DFT results

CdInGaTe4 (I-4) / r2SCAN with spin-orbit coupling / uniaxial spin fraction at the CB edge (r2SCAN) 50 % / overall proportion of CBM spin polarization along one axis from r2SCAN 50 % / valley splitting Δv of the valence band edge at the r²SCAN level 0.000 meV
HgZnGeSe4 (#82) / r2SCAN with spin-orbit coupling / uniaxial spin fraction at the CB edge (r2SCAN) 50 % / overall proportion of CBM spin polarization along one axis from r2SCAN 50 % / valley splitting Δv of the valence band edge at the r²SCAN level 0.000 meV
RbBaIrH6 (#216) / r2SCAN with spin-orbit coupling / uniaxial spin fraction at the CB edge (r2SCAN) 50 % / overall proportion of CBM spin polarization along one axis from r2SCAN 33 % / valley splitting Δv of the valence band edge at the r²SCAN level 0.000 meV
ordered HgI1.75Br0.25 (#25) / r2SCAN with spin-orbit coupling / uniaxial spin fraction at the CB edge (r2SCAN) 61 % / valley splitting Δv of the valence band edge at the r²SCAN level 0.000 meV